Simulation summary

## B diffusion along the Σ7 (321)[-111] symmetric tilt grain boundary in bcc Mo
RPBE results
remark: the same calculation in r2SCAN missed its lab check
energy of B in the substitutional position above its ground-state configuration there: 1.09 eV
relative energy of interstitial B, referenced to the most stable B state there: 0.00 eV

## B diffusion along the (11-23)[1-100] symmetric tilt grain boundary in hcp Ru
RPBE results
remark: the same calculation in r2SCAN missed its lab check
energy of B in the substitutional position above its ground-state configuration there: 1.30 eV
relative energy of interstitial B, referenced to the most stable B state there: 0.00 eV